First-principles data

Compound & Space group & System & Method & Relative volume variation [%] \\
\hline
OsO$_2$ (osmium dioxide) & P4$_2$/mnm & at 7.5 GPa & PBEsol & -2.310 \\
w-boron nitride & P6$_3$mc & at 5 GPa & PBEsol & -1.260 \\
L11 PtCu & R-3m & at 6 GPa & r2SCAN & -2.543 \\
hexagonal zinc sulphide & - & at 16 GPa & PBEsol & -13.54 \\